Calculations on Cu7Ag2 [No. 162] (+1.5% shear, axes [0001] and [1-100]) with r²SCAN+SOC yield a theoretical band gap of 0.00 eV. Calculations on Ti4CoCu [P4/mmm] (+1% biaxial strain in the (110) plane, other dimensions held) with EAM (force field) (remark: doubtful: it relaxed to a cell whose proportions differ from the given one's by over 8%) yield an energy relative to the unstrained cell of 2.603 meV/atom and a mean in-plane stress, positive in tension of 2.611 GPa. With RPA@r²SCAN, we obtain for TaGe2 [No. 139] an energy relative to the P6222 structure of 53.09 meV/atom. Calculations on Ti4O5 [No. 87] (+3% axial strain in the [001] direction) with GGA-PBEsol yield a volume of 10.0 Å³/atom. Calculations on AgReO4 [No. 110] with GGA-PBEsol (remark: doubtful: two programs disagree under PBEsol) yield an electron effective mass of 2.73 m_e. With PET-OMat-S (machine-learned potential), we obtain for Mn3FeAl4 [No. 123] (remark: doubtful: it relaxed to a cell whose proportions differ from the given one's by over 8%) a formation energy of -0.30 eV/atom. With rev-vdW-DF2, we obtain for TiZrVS6 [No. 156] (with the lattice vectors of HfZrVS6) a largest spin moment on one atom of 1.137 μB. With r²SCAN, we obtain for BaSr3O3 [No. 44] (remark: doubtful) an electron effective mass of 0.34 m_e. With SevenNet-0 (machine-learned potential), we obtain for CaMgHg2Al2 [P-3m1] (remark: without LO-TO splitting) a highest zone-center phonon of 234 cm-1. Calculations on TaMo3S5Te3 [No. 6] with r²SCAN+D3(BJ) yield a mean distance from the Mo site to its first shell of neighbours of 2.410 Å. With r²SCAN, we obtain for Fe6C3N2 [R-3m] (at 6 GPa) a volume of 8.9 Å³/atom. Calculations on K2TeBrCl5 [No. 107] (-2.4% axial strain in the [100] direction) with evGW0@r²SCAN yield a theoretical band gap of 4.14 eV. Calculations on Sc3Cu2Hg [P4/mmm] with SG4 (remark: without LO-TO splitting) yield a highest zone-center phonon of 235 cm-1. Calculations on Mo6AlSi [No. 123] with GGA-PBEsol yield a formation energy of 0.04 eV/atom. With r²SCAN, we obtain for CsMnFeCl6 [No. 149] (remark: not the ground state) a largest spin moment on one atom of 4.438 μB. Calculations on RbTlSc2S4 [No. 187] with TM yield an electron effective mass of 0.78 m_e.